BaAgSi6 (space group P4/mmm, #123) by PET-OMat-S (machine-learned potential) → elastic constant C44 21.89 GPa, ν_VRH 0.354, longitudinal sound speed in the polycrystalline material 4.710 km/s, v_t (polycrystal) 2.237 km/s, Debye temperature (elastic) 276.6 K
MgSnBi2 (space group P4/mmm, #123) by PET-OMat-S (machine-learned potential) → elastic constant C44 8.84 GPa, ν_VRH 0.398, longitudinal sound speed in the polycrystalline material 2.672 km/s, v_t (polycrystal) 1.102 km/s, Debye temperature (elastic) 121.4 K
RuCo3Ag (space group R3m) by PET-OMat-S (machine-learned potential) → elastic constant C44 53.50 GPa, ν_VRH 0.314, longitudinal sound speed in the polycrystalline material 5.256 km/s, v_t (polycrystal) 2.737 km/s, Debye temperature (elastic) 387.9 K
ScNi2Cd (space group Fm-3m, #225) by r²SCAN → elastic constant C44 69.02 GPa, ν_VRH 0.372